When F on the C site in 4H-silicon carbide [P6₃mc] (4H polytype, hexagonal (h) C site, charge +1, F relaxed off the site, no free-carrier scattering, 1e20 defects/cm³) is calculated with r²SCAN + T-matrix and Boltzmann transport (remark: this method missed its lab check on dopants that give free carriers; the defect's scattering is probably a little low), the mean inverse phonon lifetime at 2 THz from defect-induced force-constant changes alone is 0.88 ns⁻¹, the mean inverse phonon lifetime at 3 THz from defect-induced force-constant changes alone is 6.1 ns⁻¹, the mean inverse phonon lifetime at 4 THz from defect-induced force-constant changes alone is 35 ns⁻¹, the mean inverse phonon lifetime at 6 THz from defect-induced force-constant changes alone is 210 ns⁻¹, the mean inverse phonon lifetime at 8 THz from defect-induced force-constant changes alone is 110 ns⁻¹ and the mean inverse phonon lifetime at 12 THz from defect-induced force-constant changes alone is 95 ns⁻¹.
When interstitial O in zinc-blende GaP [F-43m] (charge -2, no free-carrier scattering, 1e20 defects/cm³) is calculated with PBEsol (partly with r²SCAN force constants) + T-matrix and Boltzmann transport (remark: the same calculation in r2SCAN missed its lab check on dopants that give free carriers; the defect's scattering is probably a little low), the mean inverse phonon lifetime at 0.5 THz from defect-induced force-constant changes alone is 0.028 ns⁻¹, the mean inverse phonon lifetime at 1 THz from defect-induced force-constant changes alone is 0.52 ns⁻¹, the mean inverse phonon lifetime at 1.5 THz from defect-induced force-constant changes alone is 3.6 ns⁻¹, the mean inverse phonon lifetime at 2 THz from defect-induced force-constant changes alone is 25 ns⁻¹ and the mean inverse phonon lifetime at 3 THz from defect-induced force-constant changes alone is 85 ns⁻¹.
We ran HSE06 (partly with r²SCAN force constants) + T-matrix and Boltzmann transport on Se on N's site in wurtzite AlN [P63mc] (charge +1, no free-carrier scattering, 1e20 defects/cm³) (remark: the same calculation in r2SCAN missed its lab check on dopants that give free carriers; the defect's scattering is probably a little low) and found that its mean inverse phonon lifetime at 2 THz from defect-induced force-constant changes alone is 0.19 ns⁻¹, its mean inverse phonon lifetime at 3 THz from defect-induced force-constant changes alone is 1.3 ns⁻¹, its mean inverse phonon lifetime at 4 THz from defect-induced force-constant changes alone is 6.8 ns⁻¹, its mean inverse phonon lifetime at 6 THz from defect-induced force-constant changes alone is 94 ns⁻¹, its mean inverse phonon lifetime at 8 THz from defect-induced force-constant changes alone is 110 ns⁻¹ and its mean inverse phonon lifetime at 12 THz from defect-induced force-constant changes alone is 85 ns⁻¹.
We ran PBEsol (partly with r²SCAN force constants) + T-matrix and Boltzmann transport on P on Al's site in α-Al2O3 [R-3c] (charge +2, no free-carrier scattering, 1e20 defects/cm³) (remark: the same calculation in r2SCAN missed its lab check on dopants that give free carriers; the defect's scattering is probably a little low) and found that its mean inverse phonon lifetime at 2 THz from defect-induced force-constant changes alone is 0.18 ns⁻¹, its mean inverse phonon lifetime at 3 THz from defect-induced force-constant changes alone is 1.0 ns⁻¹, its mean inverse phonon lifetime at 4 THz from defect-induced force-constant changes alone is 4.1 ns⁻¹, its mean inverse phonon lifetime at 6 THz from defect-induced force-constant changes alone is 63 ns⁻¹, its mean inverse phonon lifetime at 8 THz from defect-induced force-constant changes alone is 93 ns⁻¹ and its mean inverse phonon lifetime at 12 THz from defect-induced force-constant changes alone is 130 ns⁻¹.
When Sn on Ga's site in β-Ga2O3 [C2/m] (octahedral Ga site, charge +1, no free-carrier scattering, 1e20 defects/cm³) is calculated with PBEsol (partly with r²SCAN force constants) + T-matrix and Boltzmann transport (remark: the same calculation in r2SCAN missed its lab check on dopants that give free carriers; the defect's scattering is probably a little low), the mean inverse phonon lifetime at 1.5 THz from defect-induced force-constant changes alone is 0.30 ns⁻¹, the mean inverse phonon lifetime at 2 THz from defect-induced force-constant changes alone is 1.6 ns⁻¹, the mean inverse phonon lifetime at 3 THz from defect-induced force-constant changes alone is 5.7 ns⁻¹, the mean inverse phonon lifetime at 4 THz from defect-induced force-constant changes alone is 17 ns⁻¹ and the mean inverse phonon lifetime at 6 THz from defect-induced force-constant changes alone is 25 ns⁻¹.
We ran r²SCAN + T-matrix and Boltzmann transport on a substitutional Se dopant in cubic diamond (carbon) (charge +2, no free-carrier scattering, 1e20 defects/cm³) (remark: this method missed its lab check on dopants that give free carriers) and found that its mean inverse phonon lifetime at 4 THz from defect-induced force-constant changes alone is 0.055 ns⁻¹, its mean inverse phonon lifetime at 6 THz from defect-induced force-constant changes alone is 0.30 ns⁻¹, its mean inverse phonon lifetime at 8 THz from defect-induced force-constant changes alone is 1.1 ns⁻¹, its mean inverse phonon lifetime at 12 THz from defect-induced force-constant changes alone is 7.2 ns⁻¹, its mean inverse phonon lifetime at 16 THz from defect-induced force-constant changes alone is 48 ns⁻¹ and its mean inverse phonon lifetime at 24 THz from defect-induced force-constant changes alone is 60 ns⁻¹.
We ran PBEsol (partly with r²SCAN force constants) + T-matrix and Boltzmann transport on Mg on the Ga site in wurtzite gallium(III) nitride (charge -1, no free-carrier scattering, 1e20 defects/cm³) (remark: the same calculation in r2SCAN missed its lab check on dopants that give free carriers; the defect's scattering is probably a little low) and found that its mean inverse phonon lifetime at 1 THz from defect-induced force-constant changes alone is 0.023 ns⁻¹, its mean inverse phonon lifetime at 1.5 THz from defect-induced force-constant changes alone is 0.11 ns⁻¹, its mean inverse phonon lifetime at 2 THz from defect-induced force-constant changes alone is 0.36 ns⁻¹, its mean inverse phonon lifetime at 3 THz from defect-induced force-constant changes alone is 2.3 ns⁻¹, its mean inverse phonon lifetime at 4 THz from defect-induced force-constant changes alone is 17 ns⁻¹ and its mean inverse phonon lifetime at 6 THz from defect-induced force-constant changes alone is 14 ns⁻¹.
We ran PBEsol (partly with r²SCAN force constants) + T-matrix and Boltzmann transport on Ba on Ga's site in zinc-blende GaAs [F-43m] (charge -1, Ba relaxed off the site, no free-carrier scattering, 1e20 defects/cm³) (remark: the same calculation in r2SCAN missed its lab check on dopants that give free carriers; the defect's scattering is probably a little low; from a small supercell, whose images affect the defect strongly; rough, as an atom is too loosely held to be harmonic) and found that its mean inverse phonon lifetime at 0.5 THz from defect-induced force-constant changes alone is 120 ns⁻¹, its mean inverse phonon lifetime at 1 THz from defect-induced force-constant changes alone is 17 ns⁻¹, its mean inverse phonon lifetime at 1.5 THz from defect-induced force-constant changes alone is 110 ns⁻¹, its mean inverse phonon lifetime at 2 THz from defect-induced force-constant changes alone is 93 ns⁻¹, its mean inverse phonon lifetime at 3 THz from defect-induced force-constant changes alone is 71 ns⁻¹ and its mean inverse phonon lifetime at 4 THz from defect-induced force-constant changes alone is 56 ns⁻¹.